With r²SCAN, we obtain for MgRh4Se8 in F-43m a colour parameter L* of 71, an a* (CIELAB colour) of -1, a CIELAB b* of -1 and a chroma C* of 2.
With r²SCAN, we obtain for triclinic potassium iron rhodium selenide KFeRhSe₃ in P1̄ a 4p orbital population per Se atom (occupied states) of 4.6 and a selenium 4p band centre (filled states only, valence band top at zero) of -3.60 eV.
Calculations on Pm6TcO12 in R-3 with r²SCAN yield a magnetic moment at the technetium sites with 4f moments omitted of 0.57 Bohr magnetons.
With r²SCAN, we obtain for orthorhombic gallium germanide Ga₅Ge in Cmmm a volume-normalised absorption cross-section of a small spherical particle in water over 400–700 nm of 2.4 μm²/μm³ and a volume-normalised absorption cross-section of a small spherical particle in water over 700–1350 nm of 0.79 μm²/μm³.
Calculations on monoclinic intermetallic Mg₂NiZn₂ in C2/c with r²SCAN yield a bulk resistivity times mean free path along the axis where the product is largest of 16.1 ×10⁻¹⁶ Ω m².
Calculations on monoclinic barium lanthanum cobalt oxide Ba₆La₂Co₄O₁₅ in Cc with r2SCAN+U yield a minimum cobalt–oxygen bond distance d_min of 1.80 Å, a minimum lanthanum–oxygen bond distance d_min of 2.37 Å and a minimum barium–oxygen bond distance d_min of 2.55 Å.
Calculations on orthorhombic intermetallic Ca₃Cu₆Ga₅ in Immm with r²SCAN yield a bulk resistivity times mean free path along the axis where the product is largest of 17.8 ×10⁻¹⁶ Ω m².
With r²SCAN, we obtain for monoclinic platinum aluminum silicide Pt₄AlSi₃ in Pm a C11 of 295 GPa, a C12 of 148 GPa, a C13 of 116 GPa, a C22 of 252 GPa, a C23 of 158 GPa and a C33 of 300 GPa.
Calculations on Y2AgAuS4 in P-6m2 with r2SCAN+rVV10 yield an E_f of -1.48 eV atom⁻¹.
With r²SCAN, we obtain for tetragonal lithium barium plutonium oxide Li₂BaPu₂O₇ in I4/mmm a magnetization M of 0.00 μB/atom.
Calculations on orthorhombic intermetallic VCo₃Zn₂ in Cmmm with r²SCAN yield a density of states at the Fermi level of 0.36 per eV per atom.
With r²SCAN, we obtain for SrAuAl in P213 a reflectivity at 450 nm of 56 %, a reflectivity at 550 nm of 58 %, a reflectivity at 633 nm of 59 % and a reflectivity at 650 nm of 59 %.